DFT results

Formula & Symmetry & System & Functional & Remark & Result \\
\hline
WSSe & #160 & two-dimensional structure, number of layers: 3 & DFT (PBE) & doubtful & EA 5.13 eV \\
Zr$_2$BC & #166 & - & DFT (PBE) & - & lowest optical phonon frequency at Γ (imaginary shown as negative) 186.5 cm-1 \\